{"compound": "MgAlIn2", "space_group": "I-4m2", "system": "+3% biaxial strain in the (001) plane", "method": "MACE-MPA-0 (machine-learned potential)", "remark": "without LO-TO splitting", "ω_max(Γ) [cm-1]": 177}